Simulation summary

Formula, Functional, Remark, Shortest bond from adsorbate C to surface Sc [Å], Shortest bond from adsorbate O to surface Sc [Å], Shortest bond from adsorbate Si to surface Sc [Å], Shortest bond from adsorbate H to surface Sc [Å], Longest C-C bond length within the adsorbate [Å], Longest C-O bond length within the adsorbate [Å]
SiH2OC(CH3)(CHC(CH3)(O)) adsorbed on Sc/Si-terminated ScSi(010) (axes c < a < b), rev-vdW-DF2, the program warned about an electronic state, 2.44, 2.04, 2.75, 2.16, 1.52, 1.44